Calculated properties

| Crystal | Space group | Case | Functional | Remark | Result | measured |
|---|---|---|---|---|---|---|
| Cs₂SrZn₂Se₄ (cesium strontium zinc selenide) | C2/m | - | WC | - | calculated bandgap 1.69 eV | - |
| Zr4TiZn5 | P4/mmm | (101) surface, 12.7 Å film | HISS | doubtful | work function 3.81 eV | - |
| WCrFeAl | F-43m | (110) surface, 4.1 Å film | DFT-PBEsol | - | electronic density of states near the Fermi level (within about 0.2 eV) 0.822 states/eV per atom; spin polarization around the Fermi energy -10.07 %; largest on-site spin moment 2.187 Bohr magnetons | - |
| InGa₄AsSb₄ | Cm | neutral As(Sb) defect (site 3 of 4), 30 atoms per supercell, pure elements as reference | DFT (LDA) | doubtful: it includes the strain energy of another functional's geometry | E_f -0.12 eV | - |
| TaMoN (tantalum molybdenum nitride) | P4/nmm | In(Mo) defect, 1 in every 8 substituted | DFT-r2SCAN | - | ΔE_sub 2.51 eV | - |
| CrMn₃Te₈ (chromium manganese telluride) | R-3m | - | rVV10 | - | enthalpy of formation -0.16 eV per atom | - |
| Mg₃CdO₄ (magnesium cadmium oxide) | Pmn2₁ | Ga(Mg) defect (site 1 of 2), 1 in every 12 substituted | PET-OMat-S+D3(BJ) (machine-learned potential) | - | ΔE_sub 2.09 eV | - |
| VWTaC₃ (vanadium tungsten tantalum carbide) | P3m1 | (11-20)-oriented surface, thickness t = 6.1 Å | HISS+SOC | - | calculated bandgap 0.00 eV | - |
| Zr₂PdNiCu₂Ga₂ | P-4m2 | neutral Va(Cu) defect (8-fold site), 32-atom host supercell | DFT-r2SCAN | - | mean outward relaxation of the nearest neighbours around the defect -0.073 Å; largest atomic shift in the host crystal 0.175 Å | - |
| zinc monoxide | Pnma | (0 0 1)-oriented surface, thickness t = 13.0 Å | DFT-r2SCAN | - | electron affinity 4.10 eV | ZnO (wurtzite, P63mc): electron affinity 4.35 eV |
| intermetallic PtAg₃ | - | (010) film, parent-cubic {110} orientation, thickness of about 8 Å, with replacement of the outermost silver by cadmium | DFT-PBEsol | - | work function 4.09 eV | - |
| PdSnSe₄ (palladium tin selenide) | - | Cu(Pd) defect in a sheet, 1 in every 6 substituted | DFT-PBEsol | - | work function 5.56 eV | - |
| Zn₇HgSe₂Te₄S₂ | P1 | - | DFT-HSE06 | - | calculated bandgap 1.56 eV | - |
| intermetallic Rb₃KNa₂Bi₂ | P3m1 | - | DFT-r2SCAN | - | lattice parameter a 5.803 Å; unit cell dimension c 11.70 Å | - |
| copper zinc tin sulphide | I-42m | Mn(Cu) defect, 1 in every 8 substituted | SevenNet-l3i5+D3(BJ) (machine-learned potential) | - | ΔE_sub -0.51 eV | - |
| Sn2GeSi | I-42d | (110) surface, 8.6 Å film, hydrogen-capped | MS1 | - | electron affinity 3.44 eV | - |
| Ge₆SiC | R3m | (11-20)-oriented surface, thickness t = 5.7 Å | HISS | doubtful: this k-mesh is coarse for a metal | work function 4.89 eV | - |
| In₃GaV₄O₁₆ (indium gallium vanadium oxide) | C2 | - | DFT-PBEsol | - | enthalpy of formation -2.10 eV per atom | - |
| NbPt3Al2 | P4/mmm | (101) surface, 10.9 Å film | EV93 | - | electronic density of states near the Fermi level (within about 0.2 eV) 0.454 states/eV per atom | - |
| Ca₃Hf₂SnN₆ (calcium hafnium tin nitride) | C2/m | - | DFT-PBEsol | - | mean atomic volume 12.9 Å3/atom | - |
| SrGa₂Te₄ (strontium gallium telluride) | Cccm | neutral Va(Te) defect (site 1 of 2), 28 atoms per supercell, pure elements as reference | rev-vdW-DF2 | doubtful: it includes the strain energy of another functional's geometry | E_f 1.76 eV | - |
| intermetallic Ir₄CoAl₅ | P4/mmm | - | PET-OMat-S (machine-learned potential) | - | G_VRH 114.9 GPa; VRH-averaged elastic modulus E 293.0 GPa; elastic constant C11 353.8 GPa; elastic constant C12 143.3 GPa; elastic constant C13 154.1 GPa; elastic constant C33 340.5 GPa | - |
| intermetallic Cu₃Sn | P6₃/mmc | Pd(Cu) defect, 1 in every 18 substituted | DFT-PBEsol | doubtful | ΔE_sub -0.74 eV | - |
| intermetallic Mg₃Zn₈Ga | Cm | neutral Va(Zn) defect (site 5 of 6), 36 atoms per supercell, pure elements as reference | PET-MAD-S 1.6 (machine-learned potential) | - | E_f 0.17 eV | - |
| Co₃AlSi₅ (cobalt aluminum silicide) | P-1 | neutral Al(Si) defect (site 2 of 3), 36-atom host supercell | DFT-PBEsol | - | electronic density of states near the Fermi level (within about 0.4 eV) 0.491 states/eV per atom | - |
| intermetallic V₂W₇ | P-3m1 | Re(W) defect (next to 1 V and 7 W), 1 in every 28 substituted | DFT-r2SCAN | - | electronic density of states near the Fermi level (within about 0.4 eV) 0.406 states/eV per atom | - |
| Mg₂InAl₃O₈ (magnesium indium aluminum oxide) | C2/m | neutral Va(Al) defect (4-fold site), 28-atom host supercell | PBEsol+SOC | - | net spin magnetization integrated over the cell 3 Bohr magnetons; largest on-site spin moment 0.700 Bohr magnetons; maximum magnitude of the site-projected orbital moment 0.002 Bohr magnetons | - |
| Ta₄NbMo₂C₇ (tantalum niobium molybdenum carbide) | Cm | neutral Va(C) defect (next to 1 Mo, 2 Nb and 3 Ta), 42-atom host supercell | rev-vdW-DF2 | - | electronic density of states near the Fermi level (within about 0.4 eV) 0.400 states/eV per atom | - |
| Zr4NiAg | P4/mcc | - | DFT-r2SCAN | - | enthalpy of formation -0.15 eV per atom | - |
| Cu2ZnSnSe4 | I-42m | Ru substituting for Cu, 1 in 8 | DFT-r2SCAN | - | lattice parameter a 5.706 Å; unit cell dimension c 11.47 Å; average distance from the impurity site to the 4 nearest atoms 2.476 Å; change in cell volume per atom 1.043 % | - |
| CrGaSe3 | P21/m | sheet, 2 layers | HISS | - | calculated bandgap 1.71 eV | - |
| cubic perovskite BaFeO₃ | - | Sn(Fe) defect, 1 in every 8 substituted | HSE03 | - | electronic density of states near the Fermi level (within about 0.4 eV) 0.140 states/eV per atom; spin polarization around the Fermi energy 48.43 %; net spin magnetization integrated over the cell 28 Bohr magnetons; largest on-site spin moment 3.904 Bohr magnetons | - |